- V3W (space group P4/mmm, #123): r2SCAN E_f -0.04 eV/atom
- BrIn2S (space group C2/m, #12): r2SCAN+rVV10 E_f -0.68 eV/atom
- BaIrO3 (space group R-3m): r2SCAN E_f -1.81 eV/atom
- Hf2N2O (space group C2/m, #12): r2SCAN E_f -2.40 eV/atom
- BrCl3PdTl2 (space group Amm2, #38): r2SCAN+rVV10 E_f -0.94 eV/atom
- Cu4Sr3 (space group Cmcm, #63): r2SCAN E_f 0.00 eV/atom
- CeNbO5Rb (space group C2/c, #15): r2SCAN E_f -3.01 eV/atom
- Zn3MnO4 (space group Pmn21): r2SCAN+U E_f -1.76 eV/atom